Computed values

formula & space group & functional & magnetic moment [μB per atom] \\
\hline
MnPd4Cu3 & P4/mmm & DFT-r2SCAN & 0.00 \\
La3CTe & Pnma & r²SCAN+rVV10 & 0.20 \\
FeAgZn2 & R-3m & DFT-r2SCAN & 0.00 \\
PbPdNpSe3 & P21/m & r²SCAN+rVV10 & 0.00 \\
VPd3Pt4 & I4/mmm & DFT-r2SCAN & 0.00 \\
Cs2Pa3UO12 & R-3m & DFT-r2SCAN & 0.05 \\
Rb3Cu2Br2Cl5 & I4/mmm & r²SCAN+U+rVV10 & 0.00 \\
NbNi15Al4 & P4/mmm & DFT-r2SCAN & 0.13 \\